DFT results

tetragonal GdRu<sub>2</sub>Si<sub>2</sub> (space group #139) by r²SCAN -> mass per unit volume 8.25 g cm⁻³, energy relative to the most stable decomposition products -163 meV/atom, E<sub>coh</sub> 6.13 eV atom⁻¹, DOS(E<sub>F</sub>) 0.46 per eV per atom
rhombohedral Ti<sub>11</sub>ReB<sub>24</sub> (space group #166) by r²SCAN -> mass per unit volume 5.29 g cm⁻³, energy relative to the most stable decomposition products 38 meV/atom, E<sub>coh</sub> 6.79 eV atom⁻¹, DOS(E<sub>F</sub>) 0.23 per eV per atom
tetragonal CuCd<sub>2</sub>GaTe<sub>4</sub> (space group #82) by r2SCAN+rVV10 -> mass per unit volume 5.91 g cm⁻³, energy relative to the most stable decomposition products 12 meV/atom, E<sub>coh</sub> 2.89 eV atom⁻¹
rhombohedral La<sub>2</sub>Ni<sub>7</sub> by r²SCAN -> mass per unit volume 8.66 g cm⁻³, energy relative to the most stable decomposition products -1 meV/atom, E<sub>coh</sub> 4.75 eV atom⁻¹, DOS(E<sub>F</sub>) 0.66 per eV per atom; vs measured: La2Ni7 (Ce2Ni7 type, P63/mmc): density = 8.345 g/cm³ (single crystal, 293 K, X-ray density, single-crystal X-ray diffraction)
rutile TaO2 (space group P42/mnm) by r²SCAN -> mass per unit volume 10.06 g cm⁻³, energy relative to the most stable decomposition products 84 meV/atom, E<sub>coh</sub> 7.35 eV atom⁻¹, DOS(E<sub>F</sub>) 0.37 per eV per atom; vs measured: density = 10 g/cm³ (tetragonal, 298 K)
orthorhombic Li<sub>5</sub>Ir<sub>3</sub> (space group #69) by r²SCAN -> mass per unit volume 9.40 g cm⁻³, energy relative to the most stable decomposition products 140 meV/atom, E<sub>coh</sub> 3.81 eV atom⁻¹, DOS(E<sub>F</sub>) 0.34 per eV per atom
TiTa2Nb2 (space group C2/m) by r²SCAN -> mass per unit volume 11.09 g cm⁻³, energy relative to the most stable decomposition products 29 meV/atom, E<sub>coh</sub> 6.67 eV atom⁻¹, DOS(E<sub>F</sub>) 1.55 per eV per atom
cubic K<sub>3</sub>SbTe<sub>3</sub> (space group #198) by r2SCAN+rVV10 -> mass per unit volume 3.76 g cm⁻³, energy relative to the most stable decomposition products -56 meV/atom, E<sub>coh</sub> 2.79 eV atom⁻¹
rhombohedral CuHf<sub>6</sub>N<sub>4</sub> (space group #166) by r²SCAN -> mass per unit volume 13.11 g cm⁻³, energy relative to the most stable decomposition products 70 meV/atom, E<sub>coh</sub> 7.04 eV atom⁻¹, DOS(E<sub>F</sub>) 0.31 per eV per atom
monoclinic NaGa(SO<sub>4</sub>)<sub>2</sub> (space group #12) by r2SCAN+rVV10 -> mass per unit volume 3.40 g cm⁻³, energy relative to the most stable decomposition products -13 meV/atom, E<sub>coh</sub> 4.55 eV atom⁻¹
tetragonal Sc<sub>2</sub>Ti<sub>2</sub>O<sub>7</sub> (space group #82) by r2SCAN+rVV10 -> mass per unit volume 4.14 g cm⁻³, energy relative to the most stable decomposition products 69 meV/atom, E<sub>coh</sub> 7.02 eV atom⁻¹
monoclinic PrMoO<sub>4</sub> (space group #15) by r2SCAN+U -> mass per unit volume 6.18 g cm⁻³, energy relative to the most stable decomposition products -7 meV/atom
rhombohedral ZnInAsSe (space group #160) by r2SCAN+rVV10 -> mass per unit volume 5.44 g cm⁻³, energy relative to the most stable decomposition products 49 meV/atom, E<sub>coh</sub> 3.07 eV atom⁻¹
CePd2Al2 (space group P4/nmm) by r²SCAN -> mass per unit volume 7.01 g cm⁻³, energy relative to the most stable decomposition products 7 meV/atom, E<sub>coh</sub> 4.73 eV atom⁻¹, DOS(E<sub>F</sub>) 0.73 per eV per atom
trigonal Li<sub>2</sub>CuGa<sub>3</sub> (space group #156) by r²SCAN -> mass per unit volume 5.60 g cm⁻³, energy relative to the most stable decomposition products 91 meV/atom, E<sub>coh</sub> 2.82 eV atom⁻¹, DOS(E<sub>F</sub>) 0.23 per eV per atom
hexagonal Ti<sub>3</sub>ZnC<sub>2</sub> (space group #194) by r²SCAN -> mass per unit volume 5.14 g cm⁻³, energy relative to the most stable decomposition products 30 meV/atom, E<sub>coh</sub> 5.89 eV atom⁻¹, DOS(E<sub>F</sub>) 0.33 per eV per atom